DFT results

crystal & case & theory & remark & result \\
\hline
α-cristobalite SiO2(101) surface with 4.9 F atoms per nm² & C atom (bonded to 3 H and C; one of 2 alike) of intact adsorbed AlMe2(OiPr), adsorbed at an areal density of 0.61/nm² & HSE06 ΔSCF on r²SCAN+rVV10 geometries & its lab check passed, but had no case like this & C 1s BE (vs. E_vac of the adsorbate-free surface, one-point calibration to experiment) 291.20 eV \\
bare Cu(111) & C atom (in C11H10Co2O5; bonded to O and Co) of the adsorbed product of the step CCTBA → CO* + C11H10Co2O5* (CCTBA dissociates at its Co-C bond), coverage 1.14 per nm² & PBEsol ΔSCF on r²SCAN+rVV10 geometries & its lab check passed, but had no case like this; the product may have lower forms & C 1s binding energy (referenced to the Fermi level, calibrated to one measured line) 286.57 eV \\
bare (-111) surface of monoclinic HfO2 & C atom (bonded to 3 H and C) of intact adsorbed BuSH, adsorbed at an areal density of 0.76/nm² & HSE06 ΔSCF on r²SCAN+rVV10 geometries & its lab check passed, but had no case like this & C 1s BE (vs. E_vac of the adsorbate-free surface, one-point calibration to experiment) 289.78 eV \\
pristine (10-10) facet of β-phase Si3N4 & C atom (bonded to 3 H and Si; C-Si 1.83 Å; one of 2 alike) of intact adsorbed SiMe3Cl, adsorbed at an areal density of 0.76/nm² & HSE06 ΔSCF on r²SCAN+rVV10 geometries & its lab check passed, but had no case like this; at best metastable, as a reacted form is lower & C 1s BE (vs. E_vac of the adsorbate-free surface, one-point calibration to experiment) 290.16 eV \\